DFT results

When Ge2BiInTe5 [#8] is calculated with PBEsol, the V/N is 30.4 Å³/atom. We ran PET-OMat-S (machine-learned potential) on NbTi3Si4 [Pmm2] and found that its isotropic shear modulus μ (Hill approximation) is 66.91 GPa, its isotropic Young's modulus in the Voigt–Reuss–Hill (VRH) scheme is 173.3 GPa, its Poisson's ratio ν_H in the Hill approximation is 0.295, its v_L (polycrystal) is 6.971 km/s, its transverse wave speed c_T in a polycrystalline solid is 3.759 km/s and its Debye temperature Θ_D from the average sound velocity is 503.3 K. We ran PBEsol on Ag9Li [#123] (remark: without LO-TO splitting) and found that its highest phonon wavenumber at q = 0 (without LO–TO splitting) is 352 cm-1. We ran HSE06+D3 on 2H-tungsten diselenide and found that its min. optical phonon freq. at Γ (imag. as negative) is 20.75 cm-1.